Formula	Symmetry	Case	Theory	Remark	Result
Cr2FeAl	F-43m	(110) surface plane, 8.0 Å film	DFT (PBEsol)	doubtful	work function 4.83 eV
CaBiS2Br	C2/m	(100) surface plane, 13.2 Å film	rSCAN	-	electron affinity 4.29 eV
HfCuSiAs	P4/nmm	(100) surface plane, 3.6 Å film	DFT (r2SCAN)	-	surface energy 1.49 J/m2
D011 NiAl3	-	Fe substitutional on Al (3-fold site), 1 in 24	hybrid DFT (HSE06)	-	density of states within about 0.4 eV of the Fermi level 0.256 states/eV per atom; spin polarisation near the Fermi level -1.41 %; net spin moment of the cell 2.91 μB; largest spin moment on one atom 3.024 μB
ZnInF6	R-3	(11-20) surface plane, 7.9 Å film	DFT (PBEsol)	-	density of states within about 0.2 eV of the Fermi level 1.059 states/eV per atom
Ni4ZnO5	-	(001)-oriented film, about 7 Å thick ({110} on the underlying cubic axes)	TM	not the ground state; doubtful	work function 4.37 eV
ZrCuGe2	P4/nmm	As substitutional on Ge (4-fold site), 1 in 16	hybrid DFT (HSE06)	-	substitution energy -0.83 eV
Sc3Pd2Ni	P-3m1	(10-10) surface plane, 3.9 Å film	r²SCAN+rVV10	-	work function 2.93 eV